Computed values

Calculations on Rb3Na(BO3)2 (space group P-3m1) with r2SCAN yield a mean Bader effective charge Q_B of Rb of 0.87 e, a mean Bader effective charge Q_B of Na of 0.90 e, a mean Bader effective charge Q_B of B of 2.40 e and a mean Bader effective charge Q_B of O of -1.38 e. Calculations on La4Ge2N (space group No. 11) with r2SCAN yield a magnetization of 0.049 T and an electron spin polarisation at ε_F of 31 %. With r²SCAN+rVV10, we obtain for C6H7ClO4S (space group No. 19) a n(C 2p) per atom summed over filled states of 2.8, a C 2p-band center vs. VBM (occupied states) of -4.94 eV, a n(H 1s) per atom summed over filled states of 0.7, a H 1s-band center vs. VBM (occupied states) of -5.09 eV, a n(O 2p) per atom summed over filled states of 4.6 and an O 2p-band center vs. VBM (occupied states) of -4.22 eV. Calculations on Mg2NiRuSb2 (space group Ibam) with r2SCAN yield a reflectivity for light of wavelength 450 nm of 35 %, a reflectivity for light of wavelength 550 nm of 33 %, a reflectivity for light of wavelength 633 nm of 35 % and a reflectivity for light of wavelength 650 nm of 36 %. With r2SCAN, we obtain for SrAu4GaAl8 (space group P4mm) an interband ε_2 at 0.5 eV of 91, an interband ε_2 at 0.75 eV of 53, an interband ε_2 at 1 eV of 32, an interband ε_2 at 1.25 eV of 18, an interband ε_2 at 1.5 eV of 12 and an interband ε_2 at 2 eV of 6.8. Calculations on intermetallic La2Pd3GaSn4 (space group No. 115) with r2SCAN yield an electric field gradient V_zz at La of 5.83 ×10²¹ V/m², an EFG asymmetry parameter η at the La site of 0.69, an abs(C_Q) for La of 29.1 MHz, a La NQR frequency ν_NQR (highest line) of 5.91 MHz, an electric field gradient V_zz at Ga of -5.21 ×10²¹ V/m² and an EFG asymmetry parameter η at the Ga site of 0.00. With r2SCAN, we obtain for Sr7Ag2Au2 (space group Imm2) a cell volume per atom of 36.2 Å³ per atom. With r2SCAN, we obtain for BaIn2Si2 (space group Cmcm) a C11 of 87.8 GPa, a C12 of 29.8 GPa, a C13 of 34.3 GPa, a C22 of 93.4 GPa, a C23 of 30.7 GPa and a C33 of 79.4 GPa. Calculations on cesium gold tin sulfide (Cs2Au2SnS4) (space group No. 70) with r²SCAN+rVV10 yield a mean Bader effective charge Q_B of Cs of 0.82 e, a mean Bader effective charge Q_B of Au of 0.04 e, a mean Bader effective charge Q_B of Sn of 1.52 e and a mean Bader effective charge Q_B of S of -0.81 e. Calculations on BaCr2(P2O7)2 (space group No. 2) with r²SCAN+U yield an electric field gradient V_zz at Ba of 13.8 ×10²¹ V/m², an EFG asymmetry parameter η at the Ba site of 0.78, an abs(C_Q) for Ba of 78.7 MHz, a Ba NQR frequency ν_NQR (highest line) of 43.1 MHz, an electric field gradient V_zz at Cr of -0.54 ×10²¹ V/m² and an EFG asymmetry parameter η at the Cr site of 0.61. With r²SCAN+rVV10, we obtain for BaMnSiSe4 (space group No. 11) a b-axis hole mass m_h,b of 0.39 m_e, a hole effective mass at 6° from the normal to the bc plane of 4.4 m_e and a hole eff. mass (6° from c) of 6.1 m_e. With r²SCAN+rVV10, we obtain for C8H10O5 (space group P21) an elastic shear modulus of 8.2 GPa, a modulus of elasticity in tension of 21.0 GPa, a Poisson ratio of 0.29, a ρ of 1.63 g/cc, a bulk modulus (K) of 16.4 GPa and a universal elastic anisotropy (A_U) of 0.65. Calculations on Pmnb lithium manganese silicate with r²SCAN+U yield a formation energy of -2.63 eV atom⁻¹. Calculations on Sb3O(PO4)3 (space group P21/m) with r2SCAN yield an electron density-of-states effective mass of 2.0 m_e, a conduction band effective density of states N_c at 300 K of 7.3e+19 cm⁻³, a spacing of the two lowest CBs of 0.77 eV, an effective mass of holes of 2.4 m_e, a density of states effective mass of holes of 3.7 m_e and a valence-band effective DOS at 300 K of 1.8e+20 cm⁻³. With r²SCAN+rVV10, we obtain for C13H14N2O4S2 (space group No. 4) a ΔE(VB1–VB2) of 0.00 eV. With r2SCAN, we obtain for yttrium iron boride (YFeB2) (space group No. 62) a largest local spin moment inside an integration sphere of 2.03 μB and a total energy of the lowest non-AM ordering minus that of the lowest AM ordering of -67 meV per magnetic atom.